When tetragonal Al4Pd5Y in P4/mmm, tetragonal is calculated with rev-vdW-DF2 (remark: doubtful), the density of states within about 0.2 eV of the Fermi level is 0.398 states/eV per atom.
When cubic CoV7 in Im-3m, cubic is calculated with optB86b-vdW, the density of states within about 0.2 eV of the Fermi level is 1.307 states/eV per atom.
When Cr3N2 in R-3c is calculated with AM05, the computed band gap is 0.00 eV.
We ran TM on TaSi3C4 in Amm2 (at 12 GPa) and found that its computed band gap is 0.00 eV.